Simulation summary

transition-state theory on ωB97M-V//r2SCAN+rVV10 predicts that H2 adsorbed on a full inhibitor layer of pivalic acid (bound by tBuCOOH + OH* → C5H9O2* + H2O; 0.7 per nm²) on methylated amorphous SiO2 (a model of SiOCH), with 2.8 Si-CH3 and 1.4 OH per nm² (1.45 nm² cell, gas at 10 Pa) (remark: r2SCAN+rVV10 missed its lab check on layers' densities and losses; one patch of a glass that a learned potential made; the slab may have a lower form) has a log10 of the equilibrium site occupancy (fraction of sites) by the intact molecule at 250 °C, neglecting reactions of -6.6.